According to PBEsol ΔSCF on r²SCAN+rVV10 geometries, a surface Zr atom (bonded to 5 O, and to C of the adsorbate; 0.9 Å below the adsorbate-free surface's top heavy atom) beside the adsorbed product of the step ZnEt* → Zn* + Et* (earlier: ZnEt2 dissociates at its bond to Et) on pristine (-111) facet of m-ZrO2 (at a coverage of 0.75/nm²) (remark: its lab check passed, but had no case like this; the product may have lower forms; less sure for a transition metal in a compound) has a core-level Zr 3d5/2 binding-energy shift (relative to the substrate's own line) of -0.07 eV.